{"compound": "NaC2O2", "space_group": "C2/m", "method": "GGA-PBEsol", "volume [Å³ per atom]": 12.9}
{"compound": "Ag2InGaSe4", "space_group": "I-4", "method": "GGA-PBEsol", "elastic constant C44 [GPa]": 21.75, "Poisson's ratio (Hill average)": 0.370, "longitudinal speed of sound in a polycrystal [km/s]": 3.700, "transverse speed of sound in a polycrystal [km/s]": 1.683, "elastic Debye temperature [K]": 191.2}
{"compound": "In4Bi", "space_group": "P-3m1", "method": "GGA-PBEsol", "lowest optical phonon at the zone centre (negative if imaginary) [cm⁻¹]": 19.59}
{"compound": "BaTiAs2", "space_group": "P63/mmc", "system": "+3.6% (0001) biaxial strain", "method": "GGA-PBEsol", "energy relative to the unstrained cell [meV/atom]": 15.39, "mean in-plane stress, positive in tension [GPa]": 2.830}